Simulation summary

At the HSE06 level, the Li_Au defect in Y₄AuCu₂Zn in R3̄m (1 in 4) (remark: doubtful: it includes the strain energy of another functional's geometry) shows a substitution energy of 1.99 eV.
According to PBEsol, CaRu2BSn2 in P4/mmm has a computed VBM–CBM gap of 0.00 eV.